First-principles data

compound, case, method, result
aqueous C7H6O2, "singlet, protonated at carboxyl O; ligand, in any protonation state: benzoate", ωB97M-V/SMD//B3LYP-D4 with no outer waters, orbital energy of the HOMO -9.615 eV; LUMO eigenvalue (state may have diffuse character) 0.412 eV; continuum-model energy of solvation -26.5 kJ mol⁻¹; dipole moment 3.24 D
[SnF4(OH)2]²⁻(aq), "octahedral, singlet", ωB97M-V/SMD//B3LYP-D4 with no outer waters, orbital energy of the HOMO -10.631 eV; LUMO eigenvalue (state may have diffuse character) 0.562 eV; continuum-model energy of solvation -864.5 kJ mol⁻¹; dipole moment (origin at the center of mass) 2.40 D
aqueous [CuF3]²⁻, "distorted T-shaped, singlet", ωB97M-V/SMD//B3LYP-D4 with no outer waters, orbital energy of the HOMO -7.525 eV; LUMO eigenvalue (state may have diffuse character) 0.988 eV; continuum-model energy of solvation -940.1 kJ mol⁻¹; dipole moment (origin at the center of mass) 4.88 D
water-solvated [Co(C2H4NO2)(OH)(H2O)3] complex, "octahedral, quartet, ligand bound by 1 amine N and 1 carboxyl O; ligand, in any protonation state: glycinate", ωB97M-V/SMD//B3LYP-D4 with no outer waters, orbital energy of the HOMO -8.900 eV; LUMO eigenvalue (state may have diffuse character) 0.639 eV; continuum-model energy of solvation -202.1 kJ mol⁻¹; dipole moment 5.56 D
aqueous [Mn(C3H4N2)(H2O)5]²⁺, "octahedral, sextet, ligand bound by 1 ring N, protonated at ring N; ligand, in any protonation state: imidazole", ωB97M-V/SMD//B3LYP-D4 with no outer waters, orbital energy of the HOMO -9.298 eV; LUMO eigenvalue (state may have diffuse character) 0.359 eV; continuum-model energy of solvation -802.6 kJ mol⁻¹; dipole moment (origin at the center of mass) 9.45 D
[OsO4(OH)]⁻ in aqueous solution, "trigonal bipyramidal, singlet", ωB97M-V/SMD//B3LYP-D4 with no outer waters, orbital energy of the HOMO -9.968 eV; LUMO eigenvalue (state may have diffuse character) -1.489 eV; continuum-model energy of solvation -256.0 kJ mol⁻¹; dipole moment (origin at the center of mass) 3.24 D
[VO(C2HO4)(OH)(H2O)2]+ (solvent: water), "distorted octahedral, singlet, ligand bound by 2 carboxyl O, protonated at carboxyl O; ligand, in any protonation state: oxalate", ωB97M-V/SMD//B3LYP-D4 with no outer waters, orbital energy of the HOMO -11.283 eV; LUMO eigenvalue (state may have diffuse character) -1.642 eV; continuum-model energy of solvation -373.6 kJ mol⁻¹; dipole moment (origin at the center of mass) 14.11 D
water-solvated [MoCl(OH)2(H2O)3] complex, "octahedral, quartet", ωB97M-V/SMD//B3LYP-D4 with no outer waters, orbital energy of the HOMO -7.550 eV; LUMO eigenvalue (state may have diffuse character) 0.486 eV; continuum-model energy of solvation -269.9 kJ mol⁻¹; dipole moment 20.46 D
water-solvated anion NO2⁻, "singlet; ligand, in any protonation state: nitrite", ωB97M-V/SMD//B3LYP-D4 with no outer waters, orbital energy of the HOMO -8.761 eV; LUMO eigenvalue (state may have diffuse character) 1.874 eV; continuum-model energy of solvation -277.5 kJ mol⁻¹; dipole moment (origin at the center of mass) 0.68 D
[Fe(C4H5NO4)(H2O)3]+ (solvent: water), "octahedral, sextet, ligand bound by 1 amine N and 2 carboxyl O; ligand, in any protonation state: iminodiacetate", ωB97M-V/SMD//B3LYP-D4 with no outer waters, orbital energy of the HOMO -10.163 eV; LUMO eigenvalue (state may have diffuse character) -1.598 eV; continuum-model energy of solvation -482.5 kJ mol⁻¹; dipole moment (origin at the center of mass) 23.76 D
[Ru(NH3)2(OH)(H2O)3]+ (solvent: water), "octahedral, singlet", ωB97M-V/SMD//B3LYP-D4 with no outer waters, orbital energy of the HOMO -7.206 eV; LUMO eigenvalue (state may have diffuse character) 0.516 eV; continuum-model energy of solvation -327.0 kJ mol⁻¹; dipole moment (origin at the center of mass) 7.07 D
[FeF4(H2O)2]⁻ in aqueous solution, "octahedral, sextet", ωB97M-V/SMD//B3LYP-D4 with no outer waters, orbital energy of the HOMO -10.831 eV; LUMO eigenvalue (state may have diffuse character) -0.142 eV; continuum-model energy of solvation -369.4 kJ mol⁻¹; dipole moment (origin at the center of mass) 13.60 D